[r2SCAN] RuRhCo (I4mm), neutral rhodium monovacancy (VRh), cell size N_atoms = 27: density of states within about 0.4 eV of the Fermi level = 1.173 states/eV per atom, spin polarisation near the Fermi level = -7.19 %, largest spin moment on one atom = 2.053 μB